HSE06 gives the Zr$_{4}$AuGe (101) surface in P4/mcc (film thickness 4.2 Å) a vacuum work function of 3.73 eV.
optB88-vdW predicts that a Ge-on-Si substitution (Ge$_{\mathrm{Si}}$) (next to 5 Si, 1 V and 4 W) in VWSi$_{4}$ in P4/mmm (1/16 substitution) (remark: doubtful: it includes the strain energy of another functional's geometry) has a ΔE$_{sub}$ of 0.62 eV.
MACE-MPA-0 (machine-learned potential) predicts that MnFe$_{2}$Ni$_{2}$ in P4/mmm (remark: doubtful: it relaxed to a cell whose proportions differ from the given one's by over 8%) has a bulk modulus of 153 GPa.
HSE06 predicts that BeZn$_{3}$Se$_{4}$ in I$\bar{4}$2m has a calculated band gap of 2.97 eV.
GGA-PBEsol gives the (010) surface of LuO2 in C2/m (7.1 Å film) a valence band maximum below the vacuum level of 4.34 eV.
HSE06 predicts that the BaCaCdPAs (100) surface in Cmc2$_{1}$ (film thickness 8.7 Å) has a nearest-neighbor distance averaged over all atoms of 2.768 Å, a separation of the film's two opposite outermost atomic planes of 6.706 Å and a minimum interatomic distance of 2.583 Å.
TASK gives the YSc$_{2}$N$_{3}$ (100) surface in Cmcm (film thickness 5.7 Å) a valence band maximum below the vacuum level of 3.32 eV.
rVV10 gives a free-standing 2D crystal of ordered W$_{0.2}$Mo$_{0.8}$Se$_{2}$ in Cm (1 layer thick) a directionally averaged hole effective mass (harmonic mean) of 0.622 m_e.